Relaxed structures from a DFT study of Mo on Si's site at the Si core of the basal 90° Shockley partial in SiC (P63mc)

They can include metastable forms and reference structures, such as a clean host or a free molecule. Learned potentials proposed many of the starting structures, and made any amorphous part.

The defect in the dipole's cell (C448MoSi447, net moment 2 μB), relaxed in r2SCAN:
896
Lattice="19.5304 -20.1947 -1.4829 17.7455 20.1947 1.5496 0 0 12.3107" pbc="T T T"
C 7.012 -2.979 -0.084
Si 5.334 -2.253 -0.102
C 19.104 -17.97 -0.028
Si 20.902 -17.345 -0.031
C 20.984 -15.451 -0.007
C 15.692 -15.422 -0.005
Si 17.464 -14.8 -0.002
Si 22.776 -14.827 -0.002
C 17.5 -12.907 0.017
C 22.815 -12.921 0.023
Si 15.737 -12.274 0.019
Si 21.042 -12.286 0.022
Si 26.389 -12.315 0.045
C 10.428 -10.414 0.026
C 15.736 -10.395 0.036
C 21.052 -10.391 0.04
Si 13.963 -9.778 0.035
Si 19.272 -9.759 0.041
Si 24.619 -9.747 0.048
C 8.648 -7.95 0.006
Si 10.42 -7.356 0.038
C 31.815 -5.324 0.029
Si 6.935 -4.852 -0.032
Si 28.186 -4.578 0.04
C 33.735 -2.813 0
C 28.185 -2.578 0.02
Si 31.965 -2.155 -0.01
C 26.399 -10.397 0.051
C 13.941 -7.899 0.052
C 19.25 -7.863 0.059
C 24.617 -7.829 0.061
C 29.973 -7.827 0.051
Si 15.696 -7.258 0.06
Si 21.022 -7.23 0.063
Si 26.401 -7.177 0.062
C 10.412 -5.507 0.062
C 15.644 -5.374 0.084
C 20.969 -5.338 0.082
C 26.387 -5.252 0.074
Si 12.139 -4.818 0.084
Si 17.392 -4.727 0.087
Si 22.738 -4.692 0.087
C 12.084 -2.933 0.131
C 17.277 -2.835 0.109
C 22.621 -2.798 0.111
Si 15.481 -2.219 0.121
Si 20.793 -2.186 0.108
Si 26.23 -2.07 0.112
C 15.254 -0.334 0.148
C 20.575 -0.303 0.126
Si 18.769 0.323 0.121
Si 10.32 -2.407 0.156
C 25.852 -0.212 0.231
Si 13.427 0.279 0.196
Si 24.05 0.377 0.159
C 9.897 -0.574 0.452
C 8.309 -0.558 1.101
C 4.438 -2.875 1.449
Si 7.89 -2.391 1.442
C 2.932 -0.318 1.416
Si 4.76 0.293 1.367
C 4.938 2.184 1.432
Si 6.778 2.767 1.439
Si 18.248 -17.332 1.516
C 23.657 -15.471 1.533
C 18.33 -15.44 1.533
Si 14.835 -14.774 1.537
Si 20.111 -14.812 1.536
Si 7.767 -7.349 1.538
C 7.779 -5.494 1.522
C 31.018 -2.783 1.545
Si 2.714 -2.214 1.453
Si 34.671 -2.187 1.534
C 29.708 -0.281 1.542
C 34.882 -0.292 1.503
Si 36.686 0.333 1.508
Si 31.449 0.387 1.479
C 31.59 2.277 1.521
Si 33.364 2.885 1.527
C 6.82 4.676 1.494
Si 29.95 5.456 1.55
Si 10.429 10.437 1.543
C 15.8 12.309 1.531
C 21.1 12.284 1.534
Si 17.585 12.931 1.529
Si 22.871 12.888 1.535
Si 12.243 12.97 1.529
C 17.645 14.824 1.508
C 22.909 14.764 1.512
Si 14.1 15.483 1.507
Si 19.436 15.452 1.503
C 19.555 17.349 1.472
Si 17.812 17.995 1.475
C 14.858 -12.892 1.554
C 20.152 -12.912 1.557
C 25.488 -12.945 1.577
Si 13.092 -12.269 1.556
Si 18.383 -12.282 1.559
Si 23.712 -12.295 1.567
C 13.088 -10.403 1.571
C 18.389 -10.393 1.577
C 23.725 -10.389 1.582
Si 11.313 -9.805 1.568
Si 16.613 -9.764 1.578
Si 21.942 -9.754 1.583
Si 27.291 -9.748 1.593
C 11.302 -7.943 1.578
C 16.588 -7.874 1.596
C 21.929 -7.85 1.599
C 27.296 -7.819 1.598
Si 13.054 -7.297 1.593
Si 18.352 -7.242 1.601
Si 23.707 -7.209 1.603
Si 29.081 -7.174 1.59
C 13.019 -5.423 1.619
C 18.295 -5.355 1.621
C 23.667 -5.309 1.619
C 29.096 -5.238 1.581
Si 9.542 -4.917 1.602
Si 14.752 -4.752 1.627
Si 20.054 -4.713 1.625
Si 30.935 -4.674 1.569
Si 25.448 -4.643 1.622
C 19.934 -2.821 1.645
C 25.358 -2.742 1.65
Si 18.125 -2.201 1.648
Si 29.229 -2.091 1.568
C 10.51 2.085 1.648
C 15.937 2.202 1.646
C 21.25 2.23 1.635
C 26.428 2.397 1.63
Si 12.303 2.769 1.646
Si 17.7 2.837 1.634
Si 22.988 2.877 1.632
Si 28.157 3.036 1.552
C 12.237 4.672 1.603
C 17.614 4.726 1.606
C 22.922 4.761 1.603
C 28.178 4.882 1.558
Si 8.627 5.287 1.561
Si 14.02 5.331 1.601
Si 19.379 5.365 1.601
Si 24.665 5.431 1.591
C 8.636 7.219 1.555
C 13.991 7.239 1.577
C 19.339 7.258 1.58
C 24.643 7.301 1.576
C 29.955 7.324 1.565
Si 12.204 7.863 1.569
Si 17.558 7.879 1.576
Si 22.869 7.895 1.577
Si 28.179 7.923 1.567
C 12.206 9.777 1.551
C 17.55 9.771 1.556
C 22.856 9.767 1.562
Si 15.776 10.406 1.551
Si 21.089 10.397 1.555
Si 26.397 10.381 1.566
C 9.558 -3.087 1.666
C 14.651 -2.859 1.658
Si 12.867 -2.26 1.679
Si 23.491 -2.155 1.651
C 17.919 -0.316 1.661
C 23.231 -0.277 1.691
Si 16.105 0.309 1.677
Si 21.424 0.339 1.664
C 12.577 -0.377 1.761
Si 26.663 0.55 1.797
Si 10.705 0.186 1.891
Si 7.492 0.207 2.748
C 5.62 -0.36 2.878
Si 28.863 0.554 2.912
Si 20.903 -17.345 3.048
Si 6.935 -4.852 3.046
C 7.012 -2.979 2.994
Si 5.333 -2.253 2.976
C 32.269 -0.267 3.022
Si 2.074 0.321 2.964
Si 34.054 0.348 3.046
C 7.685 2.105 2.968
C 2.241 2.213 2.986
Si 4.056 2.826 2.979
Si 5.93 5.332 3.035
C 14.977 14.839 3.049
C 20.29 14.807 3.046
Si 22.071 15.422 3.042
Si 16.78 15.464 3.044
C 16.897 17.362 3.02
C 19.106 -17.97 3.052
C 20.985 -15.451 3.071
C 15.69 -15.423 3.072
Si 17.464 -14.801 3.075
Si 22.777 -14.827 3.076
C 17.5 -12.907 3.094
C 22.815 -12.921 3.101
Si 15.737 -12.275 3.096
Si 21.042 -12.286 3.1
Si 26.389 -12.315 3.123
C 10.429 -10.412 3.104
C 15.736 -10.395 3.113
C 21.052 -10.391 3.117
C 26.399 -10.397 3.128
Si 13.963 -9.777 3.113
Si 19.272 -9.759 3.119
Si 24.619 -9.748 3.126
C 8.648 -7.95 3.083
C 13.941 -7.899 3.13
C 19.25 -7.863 3.137
C 24.615 -7.831 3.139
C 29.974 -7.827 3.13
Si 10.42 -7.356 3.116
Si 15.696 -7.258 3.138
Si 21.022 -7.23 3.141
Si 26.399 -7.18 3.14
C 10.412 -5.507 3.14
C 31.817 -5.324 3.112
Si 28.18 -4.586 3.123
C 33.744 -2.816 3.081
C 28.171 -2.622 3.103
Si 31.979 -2.155 3.071
C 34.21 2.24 3.062
C 29.01 2.405 3.07
Si 9.544 2.692 3.139
Si 30.77 2.949 3.066
C 9.528 4.626 3.118
C 14.935 4.71 3.146
C 20.275 4.738 3.144
C 25.545 4.835 3.133
C 30.814 4.821 3.084
Si 11.32 5.296 3.132
Si 16.709 5.353 3.14
Si 22.03 5.382 3.138
Si 27.298 5.476 3.101
C 11.31 7.22 3.11
C 16.671 7.252 3.118
C 21.995 7.268 3.118
C 27.293 7.334 3.106
Si 9.53 7.864 3.094
Si 14.885 7.872 3.113
Si 20.219 7.884 3.116
Si 25.518 7.916 3.112
C 9.537 9.788 3.083
C 14.882 9.771 3.093
C 20.207 9.768 3.097
C 25.51 9.776 3.106
Si 13.105 10.414 3.087
Si 18.438 10.403 3.092
Si 23.737 10.387 3.098
C 13.127 12.326 3.071
C 18.458 12.299 3.071
C 23.739 12.26 3.079
Si 14.921 12.943 3.067
Si 20.234 12.918 3.069
C 15.644 -5.374 3.161
C 20.969 -5.339 3.159
C 26.384 -5.26 3.152
Si 12.139 -4.818 3.162
Si 17.392 -4.727 3.164
Si 22.738 -4.692 3.163
C 12.084 -2.933 3.209
C 17.276 -2.835 3.186
C 22.622 -2.798 3.185
Si 10.32 -2.407 3.234
Si 15.481 -2.219 3.198
Si 20.794 -2.187 3.184
Si 26.234 -2.077 3.192
C 15.254 -0.334 3.225
C 20.579 -0.304 3.199
Si 18.77 0.323 3.196
Si 24.066 0.372 3.239
C 13.245 2.171 3.197
C 18.605 2.215 3.175
C 23.868 2.261 3.176
Si 15.018 2.818 3.18
Si 20.356 2.852 3.169
Si 25.569 2.972 3.166
C 25.881 -0.215 3.319
Si 13.427 0.278 3.273
C 9.897 -0.574 3.53
C 8.309 -0.558 4.179
Si 4.76 0.293 4.445
C 4.438 -2.875 4.527
Si 7.89 -2.391 4.52
Si 2.714 -2.214 4.532
C 2.932 -0.318 4.494
C 29.638 -0.195 4.461
Si 31.425 0.385 4.539
C 4.938 2.184 4.509
Si 6.778 2.768 4.517
C 19.556 17.349 4.55
C 18.009 19.891 4.529
Si 18.246 -17.333 4.593
C 23.657 -15.471 4.611
C 18.329 -15.441 4.611
Si 14.832 -14.776 4.614
Si 20.111 -14.812 4.613
C 14.857 -12.893 4.632
C 20.151 -12.913 4.635
Si 13.091 -12.27 4.634
Si 18.383 -12.282 4.636
Si 23.712 -12.295 4.645
C 13.088 -10.404 4.649
Si 11.313 -9.805 4.646
Si 7.767 -7.349 4.616
C 7.779 -5.494 4.599
Si 30.927 -4.663 4.646
C 31.003 -2.761 4.619
Si 34.675 -2.187 4.614
Si 29.212 -2.053 4.604
C 34.892 -0.293 4.588
Si 36.69 0.333 4.59
C 31.589 2.275 4.595
Si 33.363 2.883 4.603
Si 28.163 3.031 4.62
C 6.82 4.676 4.572
C 28.177 4.877 4.629
Si 8.627 5.287 4.638
Si 29.948 5.455 4.626
C 8.636 7.219 4.632
C 29.954 7.323 4.642
Si 12.204 7.863 4.647
Si 28.179 7.925 4.645
C 12.207 9.777 4.629
C 17.55 9.771 4.634
C 22.855 9.768 4.639
Si 10.43 10.436 4.621
Si 15.776 10.406 4.629
Si 21.088 10.397 4.633
Si 26.397 10.382 4.644
C 15.8 12.309 4.61
C 21.099 12.284 4.612
Si 17.585 12.931 4.606
Si 22.871 12.888 4.613
Si 12.244 12.97 4.609
C 17.645 14.824 4.586
C 22.908 14.764 4.59
Si 14.103 15.482 4.587
Si 19.436 15.452 4.58
Si 17.812 17.995 4.553
C 25.488 -12.946 4.655
C 18.388 -10.394 4.654
C 23.725 -10.39 4.66
Si 16.613 -9.764 4.656
Si 21.942 -9.755 4.66
Si 27.291 -9.749 4.671
C 11.302 -7.943 4.656
C 16.588 -7.874 4.674
C 21.928 -7.851 4.677
C 27.296 -7.821 4.676
Si 13.054 -7.297 4.671
Si 18.352 -7.242 4.679
Si 23.706 -7.21 4.68
Si 29.081 -7.175 4.669
C 13.019 -5.423 4.697
C 18.295 -5.355 4.699
C 23.665 -5.31 4.697
C 29.095 -5.242 4.659
Si 9.542 -4.917 4.68
Si 14.752 -4.752 4.705
Si 20.053 -4.714 4.702
Si 25.445 -4.646 4.699
C 9.558 -3.087 4.744
C 14.651 -2.859 4.735
C 19.933 -2.821 4.72
C 25.352 -2.745 4.726
Si 18.125 -2.201 4.725
Si 23.488 -2.156 4.727
C 17.919 -0.316 4.736
Si 21.421 0.339 4.738
C 10.51 2.085 4.726
C 15.937 2.202 4.723
C 21.247 2.23 4.711
C 26.428 2.394 4.707
Si 12.303 2.769 4.723
Si 17.7 2.837 4.71
Si 22.985 2.877 4.709
C 12.237 4.672 4.68
C 17.614 4.726 4.684
C 22.92 4.762 4.68
Si 14.02 5.331 4.678
Si 19.378 5.365 4.679
Si 24.661 5.434 4.669
C 13.992 7.239 4.655
C 19.339 7.258 4.657
C 24.641 7.304 4.654
Si 17.558 7.879 4.654
Si 22.868 7.896 4.654
Si 12.867 -2.26 4.757
C 12.577 -0.377 4.839
C 23.227 -0.278 4.764
Si 16.105 0.309 4.753
Si 26.632 0.549 4.926
Si 10.705 0.186 4.969
Si 7.492 0.207 5.826
Si 28.827 0.556 5.926
C 5.62 -0.36 5.955
Si 2.075 0.321 6.043
C 7.685 2.105 6.046
C 19.103 -17.97 6.129
Si 20.901 -17.346 6.126
C 20.984 -15.451 6.148
C 15.688 -15.425 6.149
Si 6.935 -4.852 6.123
C 7.012 -2.979 6.072
Si 5.334 -2.253 6.054
Si 31.971 -2.151 6.147
C 32.246 -0.265 6.088
Si 34.041 0.348 6.12
C 2.242 2.213 6.065
C 34.207 2.239 6.139
C 29.005 2.403 6.136
Si 4.056 2.826 6.057
Si 30.765 2.945 6.138
Si 5.93 5.332 6.112
C 18.458 12.299 6.149
Si 14.921 12.942 6.146
Si 20.234 12.919 6.147
C 14.978 14.838 6.128
C 20.29 14.808 6.124
Si 22.071 15.422 6.12
Si 16.781 15.464 6.122
C 16.9 17.362 6.099
Si 17.462 -14.802 6.153
Si 22.776 -14.827 6.153
C 17.499 -12.908 6.172
C 22.815 -12.922 6.178
Si 15.736 -12.276 6.174
Si 21.041 -12.287 6.177
Si 26.389 -12.315 6.201
C 10.428 -10.414 6.182
C 15.736 -10.396 6.191
C 21.052 -10.391 6.195
C 26.399 -10.397 6.206
Si 13.963 -9.778 6.191
Si 19.272 -9.76 6.197
Si 24.619 -9.749 6.203
C 8.648 -7.95 6.161
C 13.941 -7.899 6.208
C 19.25 -7.863 6.214
C 24.615 -7.832 6.216
C 29.974 -7.829 6.208
Si 10.42 -7.356 6.194
Si 15.696 -7.258 6.216
Si 21.022 -7.231 6.218
Si 26.399 -7.179 6.217
C 10.412 -5.507 6.217
C 15.644 -5.374 6.239
C 20.967 -5.339 6.236
C 26.383 -5.258 6.228
C 31.814 -5.319 6.188
Si 12.139 -4.818 6.239
Si 17.392 -4.727 6.242
Si 22.736 -4.693 6.24
Si 28.178 -4.579 6.193
C 33.739 -2.813 6.157
C 28.167 -2.606 6.163
Si 9.545 2.692 6.216
Si 20.354 2.852 6.246
Si 25.563 2.975 6.24
C 9.528 4.626 6.196
C 14.935 4.71 6.223
C 20.274 4.738 6.221
C 25.542 4.836 6.208
C 30.811 4.818 6.16
Si 11.32 5.296 6.21
Si 16.709 5.353 6.218
Si 22.028 5.383 6.216
Si 27.297 5.472 6.175
C 11.31 7.219 6.187
C 16.671 7.251 6.196
C 21.995 7.269 6.196
C 27.293 7.331 6.182
Si 9.531 7.864 6.172
Si 14.885 7.872 6.191
Si 20.219 7.884 6.193
Si 25.518 7.916 6.19
C 9.537 9.787 6.161
C 14.882 9.771 6.171
C 20.207 9.768 6.175
C 25.51 9.776 6.183
Si 13.105 10.414 6.166
Si 18.438 10.403 6.17
Si 23.737 10.387 6.176
C 13.128 12.325 6.15
C 23.739 12.26 6.157
C 12.084 -2.933 6.286
C 17.277 -2.835 6.263
C 22.618 -2.799 6.261
Si 10.32 -2.407 6.311
Si 15.481 -2.218 6.276
Si 20.791 -2.186 6.26
Si 26.22 -2.076 6.269
C 15.255 -0.333 6.302
C 20.573 -0.303 6.273
Si 18.767 0.323 6.272
Si 24.038 0.37 6.321
C 13.245 2.171 6.274
C 18.603 2.215 6.252
C 23.861 2.261 6.253
Si 15.019 2.818 6.257
C 25.826 -0.222 6.409
Si 13.427 0.279 6.351
C 9.897 -0.574 6.607
C 8.309 -0.558 7.257
C 29.615 -0.196 7.475
Si 4.76 0.293 7.523
C 4.438 -2.875 7.605
Si 7.89 -2.391 7.598
Si 2.715 -2.214 7.609
C 2.933 -0.318 7.572
Si 31.404 0.385 7.607
C 4.939 2.184 7.587
Si 6.778 2.767 7.595
C 6.82 4.676 7.65
C 19.556 17.349 7.628
Si 17.813 17.995 7.632
C 18.01 19.891 7.61
Si 18.243 -17.333 7.67
C 23.657 -15.471 7.688
C 18.328 -15.441 7.688
Si 14.83 -14.777 7.691
Si 20.11 -14.812 7.691
C 14.856 -12.894 7.71
C 20.151 -12.913 7.712
C 25.488 -12.946 7.732
Si 13.09 -12.272 7.712
Si 18.383 -12.283 7.714
Si 23.712 -12.296 7.723
C 13.088 -10.405 7.726
C 18.388 -10.394 7.732
C 23.725 -10.39 7.738
Si 11.313 -9.806 7.723
Si 16.613 -9.764 7.733
Si 21.942 -9.755 7.738
Si 27.291 -9.748 7.748
C 11.302 -7.944 7.733
Si 7.767 -7.35 7.694
Si 13.054 -7.297 7.749
Si 29.08 -7.174 7.744
C 7.78 -5.494 7.677
C 29.092 -5.241 7.733
Si 30.924 -4.661 7.723
C 30.996 -2.759 7.696
Si 34.67 -2.185 7.691
Si 29.204 -2.05 7.663
C 34.879 -0.292 7.664
Si 36.684 0.333 7.667
C 31.583 2.274 7.669
Si 33.358 2.881 7.679
Si 28.158 3.026 7.689
C 28.175 4.873 7.703
Si 8.627 5.287 7.716
Si 24.66 5.435 7.746
Si 29.946 5.452 7.703
C 8.636 7.219 7.71
C 13.992 7.239 7.733
C 19.339 7.258 7.735
C 24.641 7.304 7.731
C 29.953 7.321 7.719
Si 12.204 7.863 7.724
Si 17.558 7.879 7.732
Si 22.867 7.896 7.732
Si 28.179 7.923 7.723
C 12.207 9.776 7.706
C 17.55 9.771 7.712
C 22.855 9.768 7.717
Si 10.43 10.436 7.699
Si 15.777 10.406 7.707
Si 21.088 10.397 7.711
Si 26.397 10.381 7.722
C 15.801 12.308 7.688
C 21.099 12.284 7.69
Si 17.585 12.931 7.685
Si 22.871 12.888 7.691
Si 12.243 12.973 7.686
C 17.646 14.824 7.665
C 22.909 14.764 7.668
Si 14.101 15.484 7.664
Si 19.436 15.452 7.658
C 16.588 -7.874 7.752
C 21.927 -7.851 7.754
C 27.295 -7.82 7.754
Si 18.352 -7.242 7.756
Si 23.705 -7.211 7.758
C 13.019 -5.423 7.774
C 18.295 -5.354 7.777
C 23.662 -5.312 7.774
Si 9.542 -4.917 7.758
Si 14.752 -4.752 7.782
Si 20.053 -4.713 7.78
Si 25.441 -4.649 7.775
C 9.558 -3.087 7.822
C 14.652 -2.859 7.813
C 19.934 -2.82 7.799
C 25.342 -2.752 7.801
Si 12.868 -2.26 7.835
Si 18.125 -2.201 7.803
Si 23.479 -2.157 7.804
C 17.919 -0.316 7.815
C 23.198 -0.28 7.841
Si 16.106 0.309 7.832
Si 21.407 0.339 7.816
C 10.51 2.085 7.803
C 15.937 2.202 7.801
C 21.242 2.23 7.789
C 26.42 2.394 7.777
Si 12.304 2.769 7.801
Si 17.699 2.837 7.788
Si 22.979 2.879 7.785
C 12.237 4.672 7.758
C 17.614 4.726 7.762
C 22.918 4.763 7.758
Si 14.02 5.331 7.756
Si 19.378 5.365 7.757
C 12.577 -0.377 7.917
Si 10.705 0.186 8.046
Si 26.596 0.543 7.986
Si 7.493 0.207 8.904
C 5.621 -0.36 9.033
Si 28.793 0.542 8.955
C 7.012 -2.979 9.15
Si 5.334 -2.253 9.131
Si 2.074 0.321 9.12
C 7.685 2.105 9.124
C 2.241 2.213 9.142
Si 4.056 2.826 9.134
C 19.102 -17.97 9.206
Si 20.901 -17.346 9.203
C 20.984 -15.451 9.226
C 15.689 -15.423 9.227
Si 17.462 -14.801 9.23
Si 22.776 -14.827 9.231
C 17.499 -12.907 9.249
C 8.648 -7.951 9.239
Si 6.935 -4.852 9.201
C 33.733 -2.811 9.234
C 28.15 -2.62 9.226
Si 31.963 -2.148 9.225
C 32.225 -0.259 9.168
Si 34.029 0.35 9.197
C 34.203 2.24 9.217
C 28.999 2.389 9.204
Si 30.757 2.942 9.211
C 30.809 4.815 9.236
Si 5.93 5.332 9.19
Si 9.53 7.864 9.25
C 9.537 9.787 9.238
C 14.882 9.771 9.249
Si 13.105 10.415 9.243
Si 18.438 10.403 9.247
C 13.127 12.327 9.227
C 18.458 12.299 9.227
C 23.739 12.26 9.235
Si 14.921 12.943 9.223
Si 20.234 12.918 9.225
C 14.977 14.84 9.205
C 20.29 14.807 9.202
Si 22.071 15.422 9.198
Si 16.779 15.465 9.2
C 16.896 17.363 9.176
C 22.815 -12.921 9.256
Si 15.737 -12.275 9.251
Si 21.041 -12.287 9.255
Si 26.389 -12.315 9.279
C 10.429 -10.415 9.259
C 15.736 -10.395 9.268
C 21.052 -10.391 9.273
C 26.399 -10.397 9.284
Si 13.963 -9.778 9.268
Si 19.272 -9.76 9.274
Si 24.618 -9.749 9.281
C 13.941 -7.899 9.285
C 19.25 -7.863 9.292
C 24.614 -7.832 9.294
C 29.973 -7.826 9.285
Si 10.42 -7.356 9.271
Si 15.696 -7.258 9.293
Si 21.022 -7.23 9.296
Si 26.397 -7.181 9.295
C 10.412 -5.507 9.295
C 15.644 -5.374 9.317
C 20.968 -5.339 9.315
C 26.379 -5.262 9.306
C 31.813 -5.319 9.264
Si 12.139 -4.818 9.317
Si 17.392 -4.727 9.32
Si 22.737 -4.693 9.319
Si 28.171 -4.584 9.264
C 17.277 -2.834 9.341
C 22.619 -2.799 9.343
Si 20.791 -2.186 9.341
Si 26.209 -2.08 9.338
C 18.603 2.215 9.331
C 23.856 2.262 9.327
Si 9.545 2.692 9.294
Si 15.019 2.818 9.335
Si 20.354 2.852 9.325
Si 25.558 2.976 9.31
C 9.528 4.626 9.273
C 14.935 4.71 9.301
C 20.274 4.738 9.3
C 25.541 4.837 9.284
Si 11.32 5.296 9.287
Si 16.709 5.353 9.296
Si 22.029 5.383 9.294
Si 27.299 5.467 9.252
C 11.31 7.219 9.265
C 16.671 7.251 9.274
C 21.995 7.269 9.274
C 27.294 7.328 9.26
Si 14.885 7.872 9.268
Si 20.219 7.884 9.271
Si 25.519 7.913 9.268
C 20.207 9.768 9.253
C 25.511 9.774 9.261
Si 23.737 10.387 9.253
C 12.084 -2.933 9.364
Si 10.32 -2.407 9.389
Si 15.481 -2.218 9.354
C 15.255 -0.333 9.38
C 20.571 -0.303 9.356
Si 13.427 0.279 9.428
Si 18.766 0.323 9.353
Si 24.016 0.369 9.388
C 13.245 2.171 9.352
C 25.786 -0.231 9.457
C 9.897 -0.574 9.685
C 8.31 -0.558 10.334
C 29.595 -0.248 10.456
C 2.932 -0.318 10.649
Si 4.76 0.293 10.6
Si 18.244 -17.333 10.747
C 4.438 -2.875 10.682
Si 7.891 -2.391 10.675
Si 2.714 -2.214 10.687
Si 29.197 -2.08 10.712
C 34.878 -0.292 10.737
Si 36.683 0.333 10.743
Si 31.387 0.403 10.697
C 4.938 2.184 10.665
C 31.579 2.284 10.748
Si 6.778 2.767 10.672
C 6.82 4.676 10.727
C 17.645 14.824 10.742
C 22.909 14.764 10.745
Si 14.099 15.485 10.74
Si 19.436 15.452 10.736
C 19.555 17.349 10.706
Si 17.811 17.995 10.709
C 18.007 19.891 10.686
C 23.657 -15.471 10.766
C 18.328 -15.441 10.766
Si 14.836 -14.771 10.77
Si 20.11 -14.812 10.768
C 14.859 -12.89 10.788
C 20.151 -12.913 10.79
C 25.488 -12.946 10.81
Si 13.092 -12.271 10.789
Si 18.383 -12.282 10.792
Si 23.712 -12.295 10.801
C 13.088 -10.404 10.803
C 18.388 -10.393 10.809
C 23.725 -10.389 10.816
Si 11.313 -9.806 10.801
Si 16.613 -9.764 10.811
Si 21.942 -9.754 10.816
Si 27.291 -9.748 10.826
C 11.302 -7.944 10.811
C 16.588 -7.874 10.829
C 21.928 -7.85 10.832
C 27.296 -7.819 10.831
Si 7.767 -7.35 10.771
Si 13.054 -7.297 10.826
Si 18.352 -7.242 10.834
Si 23.707 -7.209 10.836
Si 29.079 -7.172 10.823
C 7.78 -5.494 10.755
C 29.091 -5.235 10.81
Si 9.542 -4.917 10.835
Si 30.926 -4.665 10.8
C 30.997 -2.765 10.772
Si 34.669 -2.186 10.766
C 26.419 2.388 10.842
Si 33.357 2.884 10.756
Si 28.155 3.003 10.765
C 12.237 4.672 10.836
C 17.614 4.726 10.84
C 22.92 4.762 10.837
C 28.177 4.862 10.78
Si 8.627 5.287 10.794
Si 14.02 5.331 10.834
Si 19.379 5.365 10.835
Si 24.663 5.432 10.825
Si 29.946 5.448 10.782
C 8.636 7.219 10.788
C 13.992 7.239 10.81
C 19.339 7.258 10.813
C 24.642 7.302 10.81
C 29.953 7.319 10.797
Si 12.204 7.863 10.802
Si 17.558 7.879 10.809
Si 22.869 7.895 10.81
Si 28.179 7.922 10.8
C 12.206 9.777 10.784
C 17.55 9.771 10.79
C 22.856 9.767 10.795
Si 10.429 10.437 10.777
Si 15.776 10.407 10.784
Si 21.089 10.397 10.788
Si 26.397 10.381 10.799
C 15.8 12.309 10.765
C 21.1 12.284 10.768
Si 17.585 12.931 10.762
Si 22.872 12.887 10.769
Si 12.243 12.973 10.763
C 13.019 -5.423 10.852
C 18.295 -5.354 10.854
C 23.666 -5.31 10.853
Si 14.752 -4.752 10.86
Si 20.054 -4.713 10.858
Si 25.446 -4.645 10.854
C 9.558 -3.087 10.899
C 14.652 -2.859 10.891
C 19.934 -2.82 10.878
C 25.352 -2.745 10.884
Si 12.868 -2.26 10.912
Si 18.125 -2.201 10.881
Si 23.484 -2.154 10.886
C 17.919 -0.316 10.895
C 23.209 -0.277 10.927
Si 16.105 0.309 10.91
Si 21.412 0.339 10.9
C 10.51 2.085 10.881
C 15.937 2.202 10.879
C 21.246 2.23 10.868
Si 12.304 2.769 10.879
Si 17.7 2.837 10.867
Si 22.983 2.879 10.864
C 12.577 -0.377 10.994
Si 26.586 0.52 10.988
Si 10.705 0.186 11.124
Si 7.492 0.207 11.981
C 5.62 -0.36 12.111
C 32.23 -0.265 12.239
Si 2.074 0.321 12.197
Mo 28.832 0.423 12.176
C 7.685 2.105 12.201
C 2.241 2.213 12.219
Si 4.056 2.826 12.212
Si 34.034 0.348 12.271
C 34.203 2.239 12.293
C 29.006 2.448 12.31
Si 30.771 2.952 12.297
C 30.818 4.826 12.318
Si 5.93 5.332 12.268
Si 27.302 5.465 12.33
C 11.31 7.22 12.343
C 27.295 7.327 12.337
Si 9.53 7.865 12.327
Si 14.885 7.872 12.346
Si 20.219 7.884 12.349
Si 25.52 7.913 12.345
C 9.537 9.788 12.316
C 14.882 9.771 12.326
C 20.207 9.767 12.33
C 25.511 9.774 12.339
Si 13.105 10.415 12.32
Si 18.438 10.403 12.325
Si 23.738 10.386 12.331
C 13.127 12.326 12.303
C 18.458 12.299 12.304
C 23.739 12.26 12.313
Si 14.92 12.943 12.3
Si 20.234 12.918 12.302
C 14.976 14.84 12.282
C 20.29 14.807 12.279
Si 22.071 15.422 12.275
Si 16.779 15.465 12.277
C 16.895 17.363 12.253
C 13.245 2.171 12.43
C 18.604 2.215 12.409
C 23.866 2.263 12.407
Si 9.544 2.692 12.372
Si 15.019 2.818 12.413
Si 20.356 2.852 12.403
Si 25.572 2.965 12.391
C 9.528 4.626 12.351
C 14.935 4.71 12.379
C 20.275 4.738 12.378
C 25.547 4.829 12.363
Si 11.32 5.296 12.365
Si 16.709 5.353 12.374
Si 22.03 5.382 12.372
C 16.671 7.252 12.351
C 21.995 7.268 12.352
C 18.008 19.891 13.762
